{"formula": "α-cristobalite SiO2(101) with 4.9 single silanols per nm²", "case": "band of the umbrella of CH3 bonded to N (4 modes per cell) at the reacting site after the step O-H* + SiMe2(NMe2)2 → O-SiMe(NMe2)2* + CH4, 1.6 nm² cell", "xc": "r2SCAN+rVV10", "remark": "not checked against measurements; the product may have lower forms", "infrared intensity (per cell, field normal to the surface) [km/mol]": 2.5}
{"formula": "H-terminated Si(111) (one H per surface Si atom)", "case": "band of the symmetric Mo-O stretch of O bonded to Mo (one mode per cell) at the reacting site after the step Si-H* + MoO2Cl2 → Si-MoO2Cl* + HCl, 1.2 nm² cell", "xc": "rev-vdW-DF2", "remark": "not checked against measurements; the product may have lower forms", "infrared intensity (per cell, field normal to the surface) [km/mol]": 15}